Simulation summary

Task: estimate the DFT-r2SCAN result for CaC₆ [R-3m, rhombohedral].
Answer: DOS near EF (about ±0.4 eV) 0.186 states/eV per atom

Q: What does DFT-r2SCAN give for Ca substituting for Mg in Ba2MgAg7 [P-4m2] (1 in 4)?
A: The energy of substitution is -0.25 eV.

Q: What does DFT-HSE06 give for a (110)-oriented slab of Ta₃Cr (roughly 9 Å in thickness, outermost Cr sites occupied by Mo)?
A: The calculated E_gap is 0.00 eV.

Q: What does DFT-PBEsol give for a neutral Ba-on-Ce antisite in BaCe2ZnS5 [I4/mcm] (36-atom cell)?
A: The average outward movement of the atoms coordinating the defect site is 0.131 angstrom and the maximum change in position of a host atom is 0.163 angstrom.

Task: estimate the DFT-HSE06 result for the (11-20) facet of HgBiAs [P3m1, trigonal] (6.1 Å thick film).
Answer: calculated Eg^dir 0.968 eV

Task: estimate the r²SCAN+rVV10 result for NpO₂F₂ [R-3m, rhombohedral].
Answer: net magnetic moment μ 0.20 μ_B/atom

Task: estimate the DFT-HSE06 result for a strontium substitutional on potassium (next to 4 K, 3 Mg and 4 Sn) in ordered K₂Mg₀.₅Cd₀.₅Sn [P-6m2, hexagonal] (1/16 substitution).
Answer: calculated E_LUMO − E_HOMO 0.000 eV

Q: What does DD-r²SCANH give for a phosphorus substitutional on selenium (site 2 of 6) in ordered In₁.₅Al₀.₅Se₃ [Cm, monoclinic] (1/18 substitution)?
A: The calculated max. energy gap near EF is 1.075 eV, the calculated E_LUMO − E_HOMO is 1.075 eV, the net magnetic moment of the simulation cell (spin only) is 1 μB and the maximum local spin moment is 0.363 μB.

Q: What does r²SCAN+rVV10 give for V substituting for Cd in wurtzite CdTe [P63mc] (1 in 18)?
A: The net magnetic moment of the simulation cell (spin only) is 3 μB and the maximum local spin moment is 2.684 μB.

Q: What does N12 give for a lithium substitutional on zinc in ordered Mg₂.₅Zn₀.₅Ga [P6₃/mmc, hexagonal] (1/6 substitution)?
A: The DOS near EF (about ±0.4 eV) is 0.298 states/eV per atom.

Task: estimate the TM result for a tellurium substitutional on chlorine (18-fold site) in Ba₇F₁₂Cl₂ [P-6, hexagonal] (1/4 substitution).
Answer: calculated max. energy gap near EF 3.809 eV and calculated E_LUMO − E_HOMO 0.142 eV

Task: estimate the r²SCAN+rVV10 result for Ir substituting for Sn in Sr2SnO4 [P42/ncm] (1 in 4).
Answer: net magnetic moment of the simulation cell (spin only) 1 μB and maximum local spin moment 0.538 μB